DFT results

1. BeIn2S4 (I-42m): DFT-HSE06 total magnetic moment per atom 0.0 μ_B/atom
2. Zn$_2$B$_2$O$_5$ (C2, No. 5): DFT-HSE06 theoretical smallest direct gap 5.50 eV, volumetric mass density 4.01 g/cm^3, signed distance to the hull of all other phases (positive above) 70 meV per atom
3. lead iron tantalate (R3, No. 146): DFT-r2SCAN mean atomic volume 13 Å^3/atom
4. TmBS$_3$ (P6$_3$/m, No. 176): DFT-HSE06 E$_{form}$ -1.3 eV/atom
5. NaIn$_5$Se$_5$S$_3$ (R3m, No. 160): r2SCAN+rVV10 G-modulus 21 GPa, elastic modulus 56 GPa
6. beryllium hydroxide (I-43m, No. 217): r2SCAN+rVV10 E$_{form}$ -1.8 eV/atom; vs lab value: Be(OH)2 (alpha): formation enthalpy = -215.7 kcal/mol, or -1.871 eV/atom (298 K)
7. antimony selenoiodide (C2/m, No. 12): r2SCAN+rVV10 volumetric mass density 5.63 g/cm^3, signed distance to the hull of all other phases (positive above) 6 meV per atom, cohesive energy of the solid 2.68 eV/atom; vs lab value: SbSeI (Pnma): density = 5.88 g/cm³ (298 K, X-ray)
8. Cs2ZrMo3O12 (R32): DFT-r2SCAN mean atomic volume 16 Å^3/atom
9. BaCrSe$_2$ (Cmcm, No. 63): DFT-PBE volumetric mass density 5.02 g/cm^3, signed distance to the hull of all other phases (positive above) 64 meV per atom, cohesive energy of the solid 4.01 eV/atom
10. Y$_2$In (P6$_3$/mmc, No. 194): DFT-PBE volumetric mass density 5.68 g/cm^3, cohesive energy of the solid 3.96 eV/atom, N(E$_F$) 1.32 per eV per atom
11. strontium disulfide (I4/mcm, No. 140): DFT-r2SCAN mean atomic volume 24 Å^3/atom
12. samarium cobalt oxide (Pnma, No. 62): DFT-PBE G-modulus 85 GPa, elastic modulus 221 GPa
13. Tl$_7$Fe$_2$O$_2$Cl$_8$ (Immm, No. 71): DFT-r2SCAN volumetric mass density 6.74 g/cm^3, signed distance to the hull of all other phases (positive above) 45 meV per atom, cohesive energy of the solid 3.32 eV/atom, N(E$_F$) 0.50 per eV per atom
14. Y$_6$Pt$_{13}$Al$_4$ (Im-3m, No. 229): DFT-r2SCAN −ΔE$_{rxn}$ for N$_2$ uptake 3.25 eV per molecule, relative mass taken up as N$_2$ in the first step 1.2 %
15. SrMo$_2$O$_7$ (Cmme, No. 67): DFT-r2SCAN total magnetic moment per atom 0.0 μ_B/atom
16. yttrium orthoaluminate (Imma, No. 74): DFT-r2SCAN E$_{form}$ -3.6 eV/atom; vs lab value: YAlO3 (perovskite, Pnma): formation enthalpy = -1813.4 kJ/mol (298 K)